First-principles data

- alpha-quartz silicon(IV) oxide, Cu in an interstitial position (Cu_{i}), charge 0, spin 1/2, about C2 symmetry, nucleus: O with 2 Si at 1.60 to 1.71 Å, 2.5 Å from the atom with the most spin, mean of 2 alike: r2SCAN on HSE06 geometries (remark: this charge is never the stable one; in a test radical the isotropic part was over 25% off the all-electron value) isotropic hyperfine parameter a for ¹⁷O -124 MHz, ¹⁷O anisotropic HFCC A_aniso (A∥ = A_iso + 2A_aniso) -24.5 MHz